compound & symmetry & case & functional & calculated bandgap energy [eV] \\
\hline
FePdPt2 & P4/mmm & -1.5% uniaxial strain along [110] & DFT-PBEsol & 0.00 \\